Calculations on anti-K2NiF4-type K4OBr2 with HSE06 yield a computed minimum direct energy gap of 2.194 eV.

With r2SCAN, we obtain for Br6 Mn1 Pt1 in No. 148 (remark: not the ground state) a ρ_calc of 5.719 g/cm^3, a mean distance to the closest neighbouring atom of 2.526 Å, a lattice constant a of 6.466 Å, a unit-cell parameter c of 17.55 Å and a mean bond length between the Mn site and its 6 nearest neighbours of 2.673 Å.

Calculations on Br1 Fr6 I1 Se2 in No. 187 with PET-MAD-S 1.6 (machine-learned potential) (remark: without LO-TO splitting) yield a top zone-centre optical mode of 155 cm⁻¹.

With PET-OMat-S (machine-learned potential), we obtain for Au1 Cl3 Cs1 K3 in No. 221 (-3% equibiaxial strain in (111)) an energy difference ΔE with respect to the unstrained lattice of 4.297 meV per atom and an average in-plane stress (tensile positive) of -0.617 GPa.